DFT results

PBEsol gives a substitutional hafnium impurity in V [Im-3m, #229] (1/32 substitution) (remark: doubtful: it includes the strain energy of another functional's geometry) an energy of substitution of 0.84 eV. SevenNet-0 (machine-learned potential) gives a nickel-on-cobalt substitution (6-fold site) in Co9S8 [I4/mmm, #139] (1/18 substitution) an energy of substitution of 0.15 eV. MACE-MPA-0 (machine-learned potential) predicts that a carbon-on-nitrogen substitution (3-fold site) in GaB2N3 [Imm2, #44] (1/15 substitution) has an energy of substitution of 2.52 eV. LDA predicts that an indium-on-lithium substitution in GaMg2Li [Fm-3m, #225] (1/8 substitution) has an energy of substitution of 0.69 eV. PBEsol gives Zn substituting for Mn in RbMnSb [P4/nmm] (under -1.5% of biaxial strain in the (001) plane (on the ordered crystal's own axes), 1 in 8) an energy of substitution of -0.35 eV. WC gives a gallium-on-silicon substitution (site 2 of 2) in Ge3Si3N8 [C2, #5] (1/6 substitution) (remark: doubtful: it includes the strain energy of another functional's geometry) an energy of substitution of 2.70 eV. SevenNet-0 (machine-learned potential) gives an arsenic-on-oxygen substitution (site 4 of 10) in YLaGeO5 [Pc, #7] (1/20 substitution) an energy of substitution of 5.09 eV. PBE gives an indium-on-germanium substitution (3-fold site) in Ge2SiC3 [Cm, #8] (1/12 substitution) an energy of substitution of 1.31 eV. SevenNet-0+D3(BJ) (machine-learned potential) gives a bromine-on-tellurium substitution in Ga4TeSeS2 [P3m1, #156] (1/4 substitution) an energy of substitution of -1.19 eV. PBE predicts that an arsenic-on-germanium substitution in A15 Nb3Ge (1/8 substitution) has an energy of substitution of -0.29 eV. optB88-vdW gives B substituting for Ge (site 3 of 4) in Ge2Si [P-1] (1 in 16) (remark: doubtful) an energy of substitution of 0.88 eV. PET-OMat-S (machine-learned potential) gives a scandium-on-titanium substitution in cubic TiC (1/16 substitution) an energy of substitution of 1.25 eV. vdW-DF predicts that a gold-on-cobalt substitution (site 2 of 2) in NiCo3Si8 [Cmmm, #65] (1/6 substitution) (remark: doubtful: it includes the strain energy of another functional's geometry) has an energy of substitution of 2.47 eV. PBE predicts that a lead-on-aluminum substitution (next to 8 Al and 4 Ta) in Al6TaTi [P4/mmm, #123] (1/24 substitution) has an energy of substitution of 2.45 eV. PET-MAD-S 1.6 (machine-learned potential) predicts that a copper-on-silicon substitution (next to 4 Ni and 5 Pd) in NiPdSi [Cm, #8] (1/9 substitution) has an energy of substitution of 1.93 eV. PBEsol predicts that Sb substituting for Te (next to 2 Be and 2 Hg) in BeHgZn2Te4 [Pmm2] (1 in 16) has an energy of substitution of 0.96 eV. r2SCAN+rVV10 predicts that an indium-on-zirconium substitution (next to 3 S and 3 Se) in ZrSSe [P1, #1] (1/12 substitution) (remark: doubtful: it includes the strain energy of another functional's geometry) has an energy of substitution of 4.37 eV. revPBE gives a lutetium-on-hafnium substitution in 1T-HfS2 (1-in-9 doping, with +3% equibiaxial strain parallel to (0001)) (remark: doubtful: it includes the strain energy of another functional's geometry) an energy of substitution of 0.56 eV. PBE gives a germanium-on-gallium substitution in GaIn3O6 [R3, #146] (1/4 substitution) an energy of substitution of 1.03 eV. MACE-MPA-0 (machine-learned potential) gives Te substituting for Br in RbSn2AsBr2 [P-6m2] (1 in 8) an energy of substitution of 1.15 eV. rev-vdW-DF2 gives a magnesium-on-tin substitution (site 5 of 5) in Si6GeSn5 [P3m1, #156] (1/15 substitution) (remark: doubtful: it includes the strain energy of another functional's geometry) an energy of substitution of 0.91 eV. PBE gives a carbon-on-nitrogen substitution (next to 3 Mo and 3 W) in Mo2W2TaN5 [P3m1, #156] (1/20 substitution) an energy of substitution of -0.46 eV. PBE predicts that Ca substituting for Sc in LuScSi2O7 [C2] (1 in 4) has an energy of substitution of 3.51 eV. r2SCAN+rVV10 gives a tin-on-aluminum substitution (site 2 of 2) in Al2Ga5PAs6 [Cm, #8] (1/6 substitution) (remark: doubtful: it includes the strain energy of another functional's geometry) an energy of substitution of 2.16 eV.